{"compound": "otherwise Cl-saturated Ge(001)(2×1)", "system": "reaction F* + H* → HF(g) (recombinative desorption) at the two atoms of one dimer (Ge-F and Sn-H), 2.56 nm² cell", "method": "RPBE//r2SCAN+rVV10", "remark": "not checked against measurements", "reaction energy to the separated products [eV]": 0.53, "reaction energy to the adsorbed products, before desorption [eV]": 0.25, "energy required to desorb the gaseous product [eV]": 0.28}
{"compound": "the reaction CH3CH2OH* → CH3CHOH* + H* on Ru(0001) precovered with 5.9 CH3 per nm²", "system": "1.02 nm² cell", "method": "r2SCAN+rVV10//rev-vdW-DF2", "remark": "not checked against measurements", "surface reaction energy ΔE, each adsorbate in its own cell [eV]": -0.08}
{"compound": "amorphous SiOCN with 11% H (modelled as Si40O40N18C10H14)", "system": "reaction Si-N + HBr → Si-Br + H-N of one molecule with one Si-N bond, at one 1.74 Å bond picked as typical, with the attacked Si bonded to 3 O and 1 N, and the leaving N to 1 H and 2 Si at angles of 107° and 139° to the bond", "method": "r2SCAN+rVV10", "remark": "this method missed its lab check on reaction energies; the glass is a bond-switching model; the attacked bond doesn't fully break", "energy change on reaction, starting from the free gas and the gas-free glass (negative when favoured) [eV]": 1.01}
{"compound": "OH-terminated β-Ga2O3(010) with 5.8 terminal OH/nm² plus 5.8 bridging OH/nm²", "system": "reaction O-H* + Ga(NEt2)3 → O-Ga(NEt2)2* + HNEt2 (first ligand exchange), 1.37 nm² cell", "method": "HSE06-D3(BJ)//r2SCAN+rVV10", "remark": "not checked against measurements; other bonds change too", "ΔE_rxn from the separated reactants to the separated products [eV]": 0.00, "energy required to desorb the gaseous product [eV]": 1.64}
{"compound": "loss of one F atom from adsorbed SiCl3F to the Si/Ti-terminated Ti5Si3(0001) surface, leaving SiCl3* and F*", "method": "RPBE//rev-vdW-DF2", "remark": "not checked against measurements; the program warned about an electronic state", "surface reaction energy ΔE, each adsorbate in its own cell [eV]": -1.53}
{"compound": "non-crystalline Ta2O5", "system": "reaction Ta-O + CH3OH → Ta-OCH3 + H-O of one molecule with one Ta-O bond, at one 1.84 Å bond picked as typical, with the attacked Ta bonded to 6 O, and the leaving O to 2 Ta at an angle of 145° to the bond", "method": "rev-vdW-DF2 on r2SCAN+rVV10 geometries", "remark": "the same calculation in r2SCAN+rVV10 missed its lab check on reaction energies; a learned potential made the glass; other bonds change too; the search is unsure in glasses with a metal; the attacked bond doesn't fully break; includes a lasting rearrangement of the glass", "energy change on reaction, starting from the free gas and the gas-free glass (negative when favoured) [eV]": 1.05}
{"compound": "decomposition step of surface-bound cyclic CH(CH3)CH2CH2CH2CH2 to cyclic C(CH3)CH2CH2CH2CH2 plus adsorbed H on Ir(100)", "method": "r2SCAN+rVV10//rev-vdW-DF2", "remark": "not checked against measurements", "surface reaction energy ΔE, each adsorbate in its own cell [eV]": -0.43}
{"compound": "elementary step SiH2I2* → SiHI2* + H* on NbSi2(10-12) (Si termination) with CH3 pre-adsorbed at 7.8 per nm²", "system": "1.53 nm² cell", "method": "r2SCAN+rVV10//rev-vdW-DF2", "remark": "not checked against measurements; the surface itself rearranges; an adsorbed state may be short-lived; it may split as it lands; the layer rearranges into a higher form than its reference, and a lower one may exist; an adsorbate has partly split; may include a further rebuilding of the surface", "surface reaction energy ΔE, each adsorbate in its own cell [eV]": -0.53}